Simulation summary

Calculations on a sheet of ordered W0.5Mo0.5O3 (#38) (2 layers thick) with DFT (LDA) (remark: doubtful) yield a work function of 8.28 eV. Calculations on a Cl dopant on a Se site (site 1 of 3) in ordered BiSbS1.5Se1.5 (#8) (1 out of 9) with PBE+D3(BJ) yield a lattice constant a of 6.974 Å, a lattice constant b of 4.082 Å, a lattice constant c of 18.51 Å, a mean distance from the doped site to its 6 nearest neighbours of 3.094 Å and a change in volume per atom of 0.968 %.